First-principles data

[r2SCAN on r2SCAN+rVV10 geometries] hydroxylated m-HfO2(001) at a bridging OH coverage of 7.6 nm⁻², C atom (bonded to 3 H and N; one of 8 alike) of intact adsorbed Hf(NMe2)4, adsorbed at a surface density of 0.95 × 10¹⁴ per cm² (remark: at best metastable, as a reacted form is lower): initial-state Bader charge of C (no core hole) = 0.32 e, Bader charge of C with the core hole (hole charge included) = -0.77 e, Bader electrons gained by the adsorbate upon core-hole creation (overestimates the charge transfer) = 0.16, peak-to-peak variation of the initial-state carbon 1s shift among like atoms = 0.31 eV
[r2SCAN on r2SCAN+rVV10 geometries] amorphous SiO2 with 4.1 OH groups/nm², C atom (in C4H10AlO; bonded to 3 H and Al) of the adsorbed product of the step O-H* + AlMe2(OiPr) → O-AlMe(OiPr)* + CH4, adsorbed at a surface density of 0.69 × 10¹⁴ per cm² (remark: one small patch, and a learned potential made the glass; the surface is metastable, as it has a lower form; the product may have lower forms): initial-state Bader charge of C (no core hole) = -0.76 e, Bader charge of C with the core hole (hole charge included) = -1.38 e, Bader electrons gained by the adsorbate upon core-hole creation (overestimates the charge transfer) = 0.08